SiGe in No. 6
functional: PBEsol
formation energy from the elements: 0.02 eV atom⁻¹

PtFeAs in No. 189
functional: PBE
density: 12.01 g/cm3
nearest-neighbor distance averaged over all atoms: 2.509 Å
cell length a: 7.380 Å
cell length c: 2.866 Å
average distance from the As site to the atoms in its nearest-neighbour shell: 2.613 Å

ZrNbSi4 in P2/c
functional: SevenNet-0 (machine-learned potential)
remark: without LO-TO splitting
highest-frequency Γ mode without LO–TO splitting: 337 cm⁻¹

ZrSiC2 in No. 186
functional: PBE
formation energy from the elements: -0.04 eV atom⁻¹